tetragonal Al<sub>2</sub>GaIr<sub>4</sub>KGe(001) surface (space group P4/nmm, No. 129) | r2SCAN+rVV10 | work function Φ 2.17 eV